Calculated properties

crystal, space group, case, method, lowest zone-center optical phonon frequency (negative if imaginary) [cm-1]
CsO, Immm, at 2 GPa, PET-MAD-S 1.6 (machine-learned potential), 78.27